HgMnSe2 in R-3m
functional: r²SCAN+rVV10
worst-axis ρ0λ: 95.9 ×10⁻¹⁶ Ω m²
degree of spin polarization of the current: 100 %

Sr6AsN2I3 in C2/m
functional: r²SCAN+rVV10
average net Bader charge per Sr atom: 1.42 e
average net Bader charge per As atom: -1.98 e
average net Bader charge per N atom: -2.03 e
average net Bader charge per I atom: -0.83 e

α-caesium chloride in Pm-3m
functional: r²SCAN+rVV10
minimum cesium–chlorine bond distance d_min: 3.54 angstrom

CuFe(PO4)2 in P21/m
functional: r²SCAN+U
theoretical minimum direct band gap: 0.25 eV

parawollastonite (monocalcium silicate)
functional: r2SCAN meta-GGA
electron effective mass along the b axis: 0.49 m_0
me* at 8° from a: 0.50 m_0
electron effective mass at 8° from the normal to the ab plane: 0.53 m_0

Co2PdP in Cmcm
functional: r2SCAN meta-GGA
color coordinate L*: 79
CIELAB a*: 1
CIELAB yellow-blue coordinate b*: 5
CIELAB chroma: 5

In3SnS6 in P21/m
functional: r²SCAN+rVV10
density of states at the Fermi energy: 0.088 per eV per atom

NbNi3P2 in Pm
functional: r2SCAN meta-GGA
N_4d(EF) of Nb in states/(eV·Nb atom): 0.60
N_3d(EF) of Ni in states/(eV·Ni atom): 0.33
N_3p(EF) of P in states/(eV·P atom): 0.14

Pd3CuAu4 in C2/m
functional: r2SCAN meta-GGA
R(450 nm): 51 %
R(550 nm): 56 %
R(633 nm): 60 %
R(650 nm): 61 %

K2AgBi in Cmcm
functional: r²SCAN+rVV10
ΔHf: -0.40 eV per atom

Sr2FeSnO6 in P4/mmm
functional: r²SCAN+U
DOS at the Fermi level (SOC included): 0.14 per eV per atom

Y2Ni3B6 in Cmmm
functional: r2SCAN meta-GGA
R(450 nm): 47 %
R(550 nm): 50 %
R(633 nm): 58 %
R(650 nm): 58 %

Rh6PdPt in P4/mmm
functional: r2SCAN meta-GGA
unscreened plasma frequency: 7.51 eV
root mean square (RMS) electron velocity on the Fermi surface: 4.40 ×10⁵ m/s
electrical resistivity times electron MFP: 4.18 ×10⁻¹⁶ Ω m²
lowest Drude plasma frequency: 7.23 eV
maximum Drude plasma frequency: 7.65 eV
ρ0λ along the best axis: 4.05 ×10⁻¹⁶ Ω m²

La2AgZn4Al3 in P-4m2
functional: r2SCAN meta-GGA
unscreened Drude plasma energy: 4.48 eV
smallest eigenvalue of the unscreened plasma frequency tensor: 4.21 eV
position of the lowest plasmon resonance: 12.71 eV
LSPR quality factor −ε′/ε″ (λ = 633 nm): 0.13
solar absorptivity of the opaque material: 40 %
luminous transmittance of a 10 nm thick film: 23 %

KRhF6 in R-3
functional: r2SCAN meta-GGA
bulk modulus K: 20 GPa

Pd2CuSn in Fm-3m
functional: r2SCAN meta-GGA
color coordinate L*: 78
CIELAB a*: -1
CIELAB yellow-blue coordinate b*: 22
CIELAB chroma: 22